First-principles data

We ran r²SCAN+rVV10 on a Ni-for-Al substitution (NiAl) in B3 aluminium antimonide and found that its distance from the Ni atom to its nearest neighbour, Sb (charge 0) is 2.53 Å, its displacement of the Ni atom from the lattice site (charge 0) is 0.09 Å, its distance from the Ni atom to its nearest neighbour, Sb (charge -1) is 2.51 Å, its displacement of the Ni atom from the lattice site (charge -1) is 0.10 Å, its distance from the Ni atom to its nearest neighbour, Sb (charge -2) is 2.48 Å and its displacement of the Ni atom from the lattice site (charge -2) is 0.03 Å.